| Formula | Symmetry | System | Method | Harmonic average of the effective mass of holes over crystal directions [m_0] |
|---|---|---|---|---|
| HfSe2 | P42/nmc | - | r2SCAN | 0.324 |
| Cu3AgZn2Si2Se8 | C2 | - | PBEsol | 0.165 |
| In₃Al₂P₅ | R3m | ε_biax = -2% in the (112̄0) plane | LDA | 0.239 |
| Ag₆TaNbS₈ | P4̄m2 | - | r2SCAN | 0.770 |